DFT results

formula & case & functional & remark & result \\
\hline
the reaction SiH2I2* → SiH2I* + I* on Si-terminated tetragonal MoSi2(112) precovered with 9.7 CO per nm² & 1.24 nm² cell & RPBE//rev-vdW-DF2 & the surface itself rearranges; the layer rearranges into a lower form than its reference; an adsorbed state may be short-lived; the layer has a lower arrangement that the search missed; the barrier may be too high, as the path starts above the reactants' lowest state; counts from the reactant's rearranged layer; the top may be too high, as its layer is in a higher form than the reactant's; may include a further rebuilding of the surface; the reactant is unbound in this method, so this means little & activation energy from the adsorbed reactant 2.51 eV \\
the reaction Rh(cod)(Cp)* → Rh(cod)* + (Cp)* on Rh(111) precovered with 7.6 CO per nm² & 1.57 nm² cell, cod: 1,5-cyclooctadiene & r2SCAN+rVV10//rev-vdW-DF2 & the same calculation in rev-vdW-DF2 missed its lab check on clean surfaces' barriers; the path may rise further; only an estimate, as no saddle converged; the slab's lower magnetic state isn't used & activation energy from the adsorbed reactant 0.37 eV \\
the reaction Ti(C6H6)2* → Ti(cyclo[CCHCHCHCHCH])(C6H6)* + H* on Si-terminated C54-TiSi2(111) precovered with 7.7 CH3 per nm² & 1.82 nm² cell & rev-vdW-DF2 & this method missed its lab check on clean surfaces' barriers; the surface itself rearranges; the layer rearranges into a higher form than its reference, and a lower one may exist; the barrier may be too low, as DFT didn't follow the whole path & activation energy from the adsorbed reactant 2.31 eV; ETS − E(gas-phase reactant) 1.78 eV \\
AlHI₂(a) → AlHI(a) + I(a) on the Al-terminated (100) face of NiAl & - & rev-vdW-DF2 & this method missed its lab check; the saddle has no imaginary mode on a rigid slab; an earlier saddle may be higher & activation energy from the adsorbed reactant 0.00 eV; ETS − E(gas-phase reactant) -2.92 eV \\
reaction Ni(iPr-amd)2* → Ni(iPr-amd)* + iPr-amd* on Ni/Si-terminated NiSi(111) precovered with 3.9 Cl per nm² & 1.54 nm² cell, iPr-amd: N,N'-diisopropylacetamidinate & RPBE//rev-vdW-DF2 & the surface itself rearranges; the layer rearranges into a higher form than its reference, and a lower one may exist; an adsorbed state may be short-lived; the saddle has no imaginary mode on a rigid slab; the search may have missed a lower arrangement of the layer; the reactant is unbound in this method, so this means little & activation energy from the adsorbed reactant 0.88 eV \\
reaction Zr(CH3O)(MeCp)(CH3)* → Zr(CH3O)(MeCp)* + CH3* on Si-terminated ZrSi2(021) (axes c < a < b) & - & RPBE//rev-vdW-DF2 & DFT didn't follow the whole path & activation energy from the adsorbed reactant 0.29 eV \\
the reaction CH3OH* → CH3* + OH* on Ru(10-15) precovered with 5.9 C2H5 per nm² & 1.35 nm² cell & RPBE//rev-vdW-DF2 & the layer has a lower arrangement that the search missed; the search may have missed a lower arrangement of the layer; the reactant is unbound in this method, so this means little & activation energy from the adsorbed reactant 1.85 eV \\
reaction CH3* → CH2* + H* on Ru/Si-terminated CsCl-type RuSi(110) precovered with 8.2 CH3 per nm² & 0.97 nm² surface supercell & rev-vdW-DF2 & this method missed its lab check on clean surfaces' barriers; the surface itself rearranges; the layer rearranges into a higher form than its reference, and a lower one may exist & activation energy from the adsorbed reactant 0.34 eV; activation barrier for the back reaction starting from separately adsorbed products 0.48 eV; ΔΔE_TS (covered − clean, each vs. gas phase) 0.56 eV \\
reaction Ru(chd)(CO)3* → Ru(CO)3* + chd* on Al-terminated RuAl(100) precovered with 4.3 C2H5 per nm² & 1.61 nm² cell, chd: 1,3-cyclohexadiene & r2SCAN+rVV10//rev-vdW-DF2 & the same calculation in rev-vdW-DF2 missed its lab check on clean surfaces' barriers & activation energy from the adsorbed reactant 0.91 eV \\
surface reaction Zn(C₂H₅)₂_ads → Zn(C₂H₅)_ads + C₂H₅_ads on Mo(110) with a Br precoverage of 5.3 × 10¹⁴ atoms/cm² & 1.12 nm² surface supercell & optB88-vdW//rev-vdW-DF2 & the same calculation in rev-vdW-DF2 missed its lab check on clean surfaces' barriers; the layer rearranges into a higher form than its reference, and a lower one may exist & activation energy from the adsorbed reactant 0.07 eV; ETS − E(gas-phase reactant) -1.13 eV; ΔΔE_TS (covered − clean, each vs. gas phase) 0.56 eV \\
reaction Ir(EtCp)(cod)* → Ir(cod)* + (EtCp)* on Ir(211) precovered with 7.7 CO per nm² & 1.82 nm² cell, cod: 1,5-cyclooctadiene & optB88-vdW//rev-vdW-DF2 & the same calculation in rev-vdW-DF2 missed its lab check on clean surfaces' barriers; DFT didn't follow the whole path & activation energy from the adsorbed reactant 0.99 eV \\
decomposition of chemisorbed or physisorbed Hf(NH)I₃ to surface-bound HfNI₃ and H on Hf/N-terminated HfN(100) & - & optB88-vdW//rev-vdW-DF2 & the same calculation in rev-vdW-DF2 missed its lab check & activation energy from the adsorbed reactant 1.76 eV \\
reaction H2* → 2 H* on Al/Rh-terminated RhAl(110) precovered with 15.8 Al per nm² & 1.01 nm² surface supercell & rev-vdW-DF2 & this method missed its lab check on clean surfaces' barriers; the surface itself rearranges & activation energy from the adsorbed reactant 0.88 eV; activation barrier for the back reaction starting from separately adsorbed products 1.08 eV; ETS − E(gas-phase reactant) 0.83 eV \\
reaction H₂* → 2 H* on Si-terminated NiSi₂(111) precovered with 9.5 Cl per nm² & 1.15 nm² surface supercell & r2SCAN+rVV10//rev-vdW-DF2 & the same calculation in rev-vdW-DF2 missed its lab check on clean surfaces' barriers; the surface itself rearranges; DFT didn't follow the whole path & activation energy from the adsorbed reactant 0.94 eV; activation barrier for the back reaction starting from separately adsorbed products 1.26 eV; ETS − E(gas-phase reactant) 0.89 eV; ΔΔE_TS (covered − clean, each vs. gas phase) 0.15 eV \\
the reaction SiH2OCH3* → SiHOCH3* + H* on Si-terminated HfSi(210) (axes b < c < a) & - & optB88-vdW//rev-vdW-DF2 & the same calculation in rev-vdW-DF2 missed its lab check & activation energy from the adsorbed reactant 0.31 eV \\
CH₃Cl* → CH₃* + Cl* on D0₂₃-ZrAl₃(110), Al-terminated & - & RPBE//rev-vdW-DF2 & - & activation energy from the adsorbed reactant 0.35 eV; ETS − E(gas-phase reactant) 0.36 eV \\
reaction Al(C2H5)3* → Al(C2H5)2* + C2H5* on Al-terminated γ-TiAl(110) precovered with 6.6 C2H5 per nm² & 1.37 nm² surface supercell & optB88-vdW//rev-vdW-DF2 & the same calculation in rev-vdW-DF2 missed its lab check on clean surfaces' barriers; the surface itself rearranges; an adsorbed state may be short-lived; the barrier may be too high, as the path starts above the reactants' lowest state; the saddle has no imaginary mode on a rigid slab; the layer rearranges into a higher form than its reference, and a lower one may exist; may include a further rebuilding of the surface & activation energy from the adsorbed reactant 3.40 eV \\
MoO₂I(a) → MoOI(a) + O(a) on the Si-terminated (110) face of Mo₅Si₃ & - & rev-vdW-DF2 & this method missed its lab check; the saddle has no imaginary mode on a rigid slab & activation energy from the adsorbed reactant 0.48 eV \\
surface reaction CH₂CH* → CH₂C* + H* over θ-CuAl₂(101) (Al/Cu termination) & - & optB88-vdW//rev-vdW-DF2 & the same calculation in rev-vdW-DF2 missed its lab check; the surface itself rearranges & activation energy from the adsorbed reactant 1.62 eV \\
the reaction AlH(CH3)2* → Al(CH3)2* + H* on Al/Ir-terminated IrAl(110) precovered with 2.9 CH2CHCH2 per nm² & 1.02 nm² cell & optB88-vdW//rev-vdW-DF2 & the same calculation in rev-vdW-DF2 missed its lab check on clean surfaces' barriers; an earlier saddle may be higher & activation energy from the adsorbed reactant 1.21 eV; activation barrier for the back reaction starting from separately adsorbed products 1.27 eV; ETS − E(gas-phase reactant) -1.60 eV \\
reaction Rh(PF3)* → Rh* + PF3* on Si-terminated MnP-type RhSi(011) (axes b < a < c) precovered with 15.2 Si per nm² & 1.58 nm² surface supercell & rev-vdW-DF2 & this method missed its lab check on clean surfaces' barriers; the surface itself rearranges; only an estimate, as no saddle converged & activation energy from the adsorbed reactant 1.62 eV; activation barrier for the back reaction starting from separately adsorbed products 0.18 eV \\
decomposition of chemisorbed or physisorbed SiF₂CH₃ to surface-bound SiFCH₃ and F on Si/Ti-terminated Ti₅Si₃(0001) & - & rev-vdW-DF2 & this method missed its lab check; the program warned about an electronic state & activation energy from the adsorbed reactant 1.09 eV \\
reaction Al(CH3)* → Al* + CH3* on Al/Cu-terminated η2-CuAl(001) (axes b < c < a) & - & rev-vdW-DF2 & this method missed its lab check & activation energy from the adsorbed reactant 0.39 eV \\
the reaction SiH2I2* → SiH2I* + I* on Si-terminated tetragonal WSi2(112) precovered with 9.6 CO per nm² & 1.24 nm² cell & r2SCAN+rVV10//rev-vdW-DF2 & the same calculation in rev-vdW-DF2 missed its lab check on clean surfaces' barriers; the surface itself rearranges; the layer rearranges into a lower form than its reference; an adsorbed state may be short-lived; the layer has a lower arrangement that the search missed; the barrier may be too high, as the path starts above the reactants' lowest state; counts from the reactant's rearranged layer; the top may be too high, as its layer is in a higher form than the reactant's; the search may have missed a lower arrangement of the layer; may include a further rebuilding of the surface; the layer is metastable; only an estimate, as no saddle converged & activation energy from the adsorbed reactant 1.93 eV; activation barrier for the back reaction starting from separately adsorbed products 3.78 eV \\